Calculated properties

formula; system; functional; shortest Re-Re distance within the cluster [Å]; shortest distance to a surface O atom [Å]; net Bader charge on the cluster [e]; net Hirshfeld spin moment on the cluster [μB]; adhesion energy against the free cluster frozen in this shape (positive if bound) [eV]
2-atom rhenium cluster supported on the bare (10-10) surface of wurtzite ZnO; minimum-energy piled-up or vertical arrangement; r2SCAN+rVV10; 2.14; 2.18; 0.63; 1.8; 3.96